First-principles data

PdNiCuO₄ (Imma) was studied in r²SCAN+U, where its magnetisation μ0M equals 0.16 T and its Fermi-level spin polarization equals 100 %.
ZnK₄O₃ (P1̄) was studied in r2SCAN meta-GGA, where its CBM effective mass equals 0.45 m₀.